When the band of the Si-H stretch of SiH2 bonded to two O (2 modes per cell) at the reacting site after the step O-SiH2(NHtBu)* + H2O → O-SiH2(OH)* + tBuNH2 (earlier: SiH2(NHtBu)2 binds at O-H and loses NHtBu as tBuNH2) on a-InGaZnO<sub>4</sub> with 6.9 surface OH sites per nm² (cell area 1.2 nm²) is calculated with GGA-PBEsol (remark: one small patch, and a learned potential made the glass; the product may have lower forms), the mean internuclear distance r of the bonds taking part in the stretch is 1.495 Å.
When the band of the S-C stretch of CH2 bonded to C and S (one mode per cell) at the reacting site after the step OH* + EtSH → SEt* + H2O on hydroxylated monoclinic HfO2(-111), with 2.3 terminal OH and 2.3 bridging OH per nm² (1.3 nm² cell) is calculated with GGA-PBEsol (remark: the product may have lower forms), the mean internuclear distance r of the bonds taking part in the stretch is 1.826 Å.
We ran rev-vdW-DF2 on the band of the antisymmetric C-H stretch of CH3 bonded to O (6 modes per cell) at the reacting site before the step O-Hf(OMe)3* → O-HfH(OMe)2* + H2C=O (earlier: Hf(OMe)4 monomer binds at O-H and loses OMe as MeOH) on (101)-oriented alpha-cristobalite SiO<sub>2</sub> with 4.9 Q3 Si-OH surface sites per nm² (cell area 1.6 nm²) and found that its mean internuclear distance r of the bonds taking part in the stretch is 1.104 Å.
When the band of the Hf-Cl stretch of Cl bonded to Hf (one mode per cell) at the reacting site before the step O-H* + (O)2HfCl2* → (O)3HfCl* + HCl (earlier: HfCl4 binds at O-H and loses Cl as HCl, then the grafted group loses Cl as HCl to another O-H) on hydroxylated α-Al2O3(0001), with 15.3 bridging OH per nm² (1.4 nm² cell) is calculated with GGA-PBEsol, the mean internuclear distance r of the bonds taking part in the stretch is 2.394 Å.
We ran rev-vdW-DF2 on the band of the symmetric B-H stretch of BH2 bonded to two Ge (one mode per cell) at the reacting site after the step B2H6(g) → BH3* + BH3(g) (at two bonded surface atoms (bare Ge and bare Ge)) on otherwise H-terminated Si(110) (cell area 1.3 nm²) (remark: the product may have lower forms) and found that its mean internuclear distance r of the bonds taking part in the stretch is 1.201 Å.
We ran r²SCAN+rVV10 on the band of the antisymmetric Hf-Cl stretch of Cl bonded to Hf (2 modes per cell) at the reacting site after the step O-H* + HfCl4 → O-HfCl3* + HCl on β-Si<sub>3</sub>N<sub>4</sub>(0001) functionalized with OH at 6.0/nm² and NH at 6.0/nm² (cell area 1.5 nm²) (remark: the product may have lower forms) and found that its mean internuclear distance r of the bonds taking part in the stretch is 2.313 Å and its Cartesian harmonic force constant k coupling the two atoms along their bond is 15.9 eV/Å².
We ran rev-vdW-DF2 on the band of the Ge-H stretch of GeH bonded to three Ge (2 modes per cell) beside the reacting site before the step H2S(g) → SH* + H* (at two bonded surface atoms (bare Ge and bare Ge)) on otherwise H-terminated Ge(110) (cell area 1.4 nm²) and found that its mean internuclear distance r of the bonds taking part in the stretch is 1.563 Å.
We ran r²SCAN+rVV10 on the band of the symmetric Rh-N stretch of N bonded to two C and two Rh (mixed with the motion of the slab's own bonds; one mode per cell) at the reacting site after the step SiMe3(NMe2) → SiMe3* + NMe2* on uncovered (111) face of rhodium (cell area 1.0 nm²) (remark: the product may have lower forms) and found that its mean internuclear distance r of the bonds taking part in the stretch is 2.085 Å, its Cartesian harmonic force constant k coupling the two atoms along their bond is 5.9 eV/Å² and its fraction of the band's vibrational character from the assigned motion is 30 %.